{"compound": "HfSnPt2S8", "space_group": "#1", "system": "neutral interstitial copper (Cu_i), 24-atom cell, chemical potentials of the pure elements", "method": "r2SCAN+rVV10", "remark": "doubtful: it includes the strain energy of another functional's geometry", "formation energy [eV]": 0.4}
{"compound": "PdSnSe4", "space_group": "#12", "system": "2D form, 1-layer slab", "method": "r2SCAN meta-GGA", "ionization energy [eV]": 5.9}
{"compound": "Mg4SnSiO8", "space_group": "P3m1", "system": "neutral Mg vacancy (site 2 of 2), 42-atom cell", "method": "AM05", "net spin magnetization integrated over the cell [Bohr magnetons]": 2, "maximum spin magnetic moment on a single atom [Bohr magnetons]": 0.381}
{"compound": "In3SbTe6", "space_group": "#11", "system": "lead replacing antimony (PbSb), substitution level 1/4", "method": "r2SCAN+D3(BJ)", "cell parameter a [Å]": 12.38, "b-axis lattice constant [Å]": 4.245, "lattice parameter c [Å]": 14.01, "average nearest-neighbor distance at the 5-coordinate dopant site [Å]": 3.252, "relative change in mean atomic volume [%]": 0.229}
{"compound": "Ga3BN2P2", "space_group": "#156", "method": "PET-OMat-S (machine-learned potential)", "remark": "without LO-TO splitting", "top zone-centre optical mode [cm^-1]": 834}
{"compound": "Pt2NiSi4", "space_group": "#166", "method": "rMS-RPBEl", "remark": "doubtful: it includes the strain energy of another functional's geometry", "formation energy from the elements [eV per atom]": -0.5}
{"compound": "GdY3C8", "space_group": "#71", "method": "MACE-MPA-0 (machine-learned potential)", "K_0 [GPa]": 111}
{"compound": "Sr2CaO3", "space_group": "#70", "system": "scandium replacing calcium (ScCa), substitution level 1/4", "method": "BLYP", "remark": "doubtful: it includes the strain energy of another functional's geometry", "substitutional energy [eV]": 1.0}
{"compound": "Zr2AuGe2(100) surface", "space_group": "#127", "system": "thickness t = 3.4 Å", "method": "rev-vdW-DF2", "vacuum work function [eV]": 4.8}
{"compound": "In7N6As", "space_group": "P1", "system": "neutral In vacancy (site 5 of 7), 28-atom cell, from the pure elements", "method": "DFT (PBEsol)", "formation energy [eV]": 2.8}
{"compound": "Cu3Al", "space_group": "#156", "system": "gallium replacing aluminum (GaAl) (site 1 of 2), with 25% gallium", "method": "r2SCAN meta-GGA", "average nearest-neighbor distance at the 12-coordinate dopant site [Å]": 2.622, "relative change in mean atomic volume [%]": 0.208}
{"compound": "MoPt2Si3", "space_group": "#26", "method": "optPBE-vdW", "density of states within about 0.4 eV of the Fermi energy [states/eV per atom]": 0.217}
{"compound": "Zr5Ti5Ge6", "space_group": "Amm2", "system": "neutral Ti vacancy (5-fold site), 32-atom cell, from the pure elements", "method": "HSE06 hybrid DFT", "remark": "doubtful: it includes the strain energy of another functional's geometry", "formation energy [eV]": 3.1}
{"compound": "Ta3RuSe8", "space_group": "Cm", "system": "I substituting for Se (site 2 of 4), 1 in 16", "method": "r2SCAN+rVV10", "remark": "doubtful: a reported test of magnetic order or of stability may not show what is said of it", "density of states within about 0.4 eV of the Fermi energy [states/eV per atom]": 0.291}
{"compound": "In3Ga2N2Sb3", "space_group": "C2", "method": "r2SCAN meta-GGA", "average distance from N to the nearest atom [Å]": 1.952}
{"compound": "AuSb2S2", "space_group": "#2", "system": "nickel replacing gold (NiAu), substitution level 1/6", "method": "rVV10", "cell parameter a [Å]": 3.928, "b-axis lattice constant [Å]": 7.410, "lattice parameter c [Å]": 9.042, "average nearest-neighbor distance at the 6-coordinate dopant site [Å]": 2.609, "relative change in mean atomic volume [%]": -1.431}
{"compound": "SiSb4Te7", "space_group": "#164", "system": "phosphorus replacing silicon (PSi), substitution level 1/4", "method": "r2SCAN+rVV10", "substitutional energy [eV]": 0.7}
{"compound": "Rh5Pt3(110) surface", "space_group": "#123", "system": "thickness t = 9.6 Å", "method": "HSEsol", "vacuum work function [eV]": 5.6}
{"compound": "MoWVReS8", "space_group": "#8", "method": "r2SCAN+rVV10", "calculated bandgap energy [eV]": 0.6}
{"compound": "K2Pb2Ge2O7", "space_group": "#147", "method": "HSE06 hybrid DFT", "calculated maximum bandgap in the neighbourhood of the Fermi energy [eV]": 4.229, "calculated gap between the highest occupied and lowest unoccupied levels [eV]": 4.229}
{"compound": "Mg3Y2Cu", "space_group": "#166", "system": "neutral antisite magnesium on the copper sublattice (MgCu), 24-atom cell, chemical potentials of the pure elements", "method": "DFT (PBEsol)", "formation energy [eV]": -0.1}
{"compound": "Mg4ZnSe5(11-20) surface", "space_group": "#160", "system": "thickness t = 4.1 Å", "method": "r2SCAN meta-GGA", "ionization energy [eV]": 6.4}
{"compound": "yttrium indium oxide (YInO3)", "space_group": "#62", "method": "LAK", "remark": "doubtful: it includes the strain energy of another functional's geometry", "formation energy from the elements [eV per atom]": -2.9}
{"compound": "Sc8As4S3", "space_group": "#12", "system": "neutral scandium vacancy (VSc) (next to 2 As and 3 S), 30-atom cell, chemical potentials of the pure elements", "method": "AM05", "remark": "doubtful: it includes the strain energy of another functional's geometry", "formation energy [eV]": 2.4}